When LiCuZnS2 (space group P3m1) is calculated with r2SCANh, the formation energy is -0.90 eV/atom. When TlSr2TaO6 (space group I4/m) is calculated with r2SCANh, the formation energy is -2.66 eV/atom. When ReTeS (space group F-43m) is calculated with r2SCAN+rVV10, the formation energy is -0.45 eV/atom. When Li3MnPS (space group I2_12_12_1) is calculated with r²SCAN, the formation energy is -1.03 eV/atom. When CoFe2Se4 (space group Cmcm) is calculated with r²SCAN, the formation energy is -0.30 eV/atom. We ran r²SCAN on IrOF2 (space group C2/c) and found that its formation energy is -1.24 eV/atom. When LaAcAg2As4 (space group Cm) is calculated with r²SCAN, the formation energy is -0.93 eV/atom. We ran r²SCAN on La2AgO4 (space group I4/mmm) and found that its formation energy is -2.73 eV/atom. When CsZr2N3 (space group I4/mmm) is calculated with GGA-PBE, the formation energy is -1.16 eV/atom. Experiment gives CaTiO3 (perovskite, Pnma) a formation enthalpy of -397 kcal/mol (298 K). When tetragonal CaTiO3 is calculated with r2SCANh, the formation energy is -3.46 eV/atom. When Hf9Re4Al (space group P6_3/mmc) is calculated with r²SCAN, the formation energy is -0.30 eV/atom. We ran r²SCAN on BaGe2 (space group P4_2/mmc) and found that its formation energy is -0.56 eV/atom.